First-principles data

MoW2S3Te3, sheet; PBE (remark: doubtful: the cell and its end members may not have kept one structure); energy of mixing from MoSTe and WSTe as such sheets -2.873 meV/atom